According to r²SCAN, Ni segregated at the fcc Cu Σ5 (310)[001] symmetric tilt GB (occupying Cu lattice sites, 2.47 solutes per nm²) (remark: the solute's site lies off the boundary plane) has a shortest Ni-Cu distance of 2.42 Å, a Bader charge of the Ni solute of -0.08 e and an expansion normal to the boundary, relative to the clean one of -0.01 Å.